According to r²SCAN, neutral V_Se (site 8 of 8) in ordered Cd₀.₈₇₅Zn₀.₁₂₅Se [Cm] (32-atom simulation cell) has a theoretical widest band gap in the vicinity of the Fermi level of 1.576 eV and a theoretical HOMO-LUMO energy gap ΔEHL of 1.576 eV.